DFT results

Formula  Symmetry  Case  Method  Remark  Surface energy [J/m2]
InAlPAs  #8  (010) surface plane, 8.2 Å slab  r2SCAN  -  0.75
nickel tin antimonide NiSnSb  #166  (0001) surface plane, 14.1 Å slab  r2SCAN+rVV10  doubtful: it includes the strain energy of another functional's geometry  0.60
SrNi4P2  P42/mnm  (001) surface, 8.7 Å film  PET-OMat-S (machine-learned potential)  -  1.29
Hf-Ta-Mo compound HfTa₅Mo₄  #123  (101) surface plane, 6.3 Å slab  PBEsol  -  3.19